Computed values

compound	symmetry	case	functional	remark	result
GaAsS2Se2	P2/m	-	PBE+D3(BJ)	-	DOS within ~0.2 eV of EF 0.526 states/eV per atom
VWGe2Si2	P4/mmm	ε_biax = +2% in the (001) plane, all other strains zero	optB88-vdW	-	DOS within ~0.2 eV of EF 0.383 states/eV per atom; strain energy Es 12.88 meV per atom; average of the two in-plane principal stresses (tension taken as positive) 6.754 GPa
IrPt3GeSi3	Pm	-	optB88-vdW	-	DOS within ~0.2 eV of EF 0.273 states/eV per atom
Co2InSb	P21	+1.5% uniaxial strain along [001], other dimensions held	DFT-PBEsol	doubtful: the average over energy may be far from the value at the Fermi level itself, and can even change the other way	DOS within ~0.2 eV of EF 0.619 states/eV per atom
Nb2Se3Te	P3m1	+2% equibiaxial strain in (0001)	DFT-PBE	-	DOS within ~0.2 eV of EF 0.944 states/eV per atom
Hf2Zr2C3N	R3m	uniaxial strain ε = +0.75% along [0001]	DFT (LDA)	-	DOS within ~0.2 eV of EF 0.161 states/eV per atom
HfV4N5 (hafnium vanadium nitride)	Immm	cell parameters taken from HfTi4N5	DFT (LDA)	-	DOS within ~0.2 eV of EF 0.745 states/eV per atom
Zr5C3Si2	R-3m	under 6 GPa	DFT (LDA)	doubtful: the average over energy may be far from the value at the Fermi level itself, and can even change the other way	DOS within ~0.2 eV of EF 0.280 states/eV per atom
Mn2SSe	P-6m2	uniaxial strain ε = -2% along [1-100]	DFT-PBEsol	doubtful	DOS within ~0.2 eV of EF 0.234 states/eV per atom
FeMn intermetallic	Pm-3m	under 10 GPa	MS2	-	DOS within ~0.2 eV of EF 0.740 states/eV per atom; ⟨vF⟩ 4.475 10⁵ m/s; spin polarization ratio near the Fermi energy 77.81 %; largest local magnetic moment (spin contribution) 2.309 μ_B
rock-salt ScS	Fm-3m	+0.75% equibiaxial strain in (110)	DFT-PBEsol	-	DOS within ~0.2 eV of EF 0.513 states/eV per atom; ⟨vF⟩ 7.409 10⁵ m/s; strain energy Es 1.003 meV per atom; average of the two in-plane principal stresses (tension taken as positive) 1.407 GPa
SiH4	Cmcm	-	DFT (LDA)	-	DOS within ~0.2 eV of EF 0.122 states/eV per atom